First-principles data

| Crystal | Symmetry | Case | Functional | Remark | Anisotropic ¹⁹³Ir hyperfine constant b (A∥ = a + 2b) [MHz] |
|---|---|---|---|---|---|
| quartz (silicon dioxide) | P3221 | Ir substitutional on Si (Ir_Si), charge -2, spin 1/2, about C1 symmetry, nucleus: Ir with 4 O at 1.98 to 2.05 Å, part of the defect and with the most spin | HSE06 | transition-metal guests' couplings missed their lab check; the orbital term is left out, and may be large; the isotropic part lacks core polarization; in a test radical the isotropic part was over 25% off the all-electron value | -23.6 |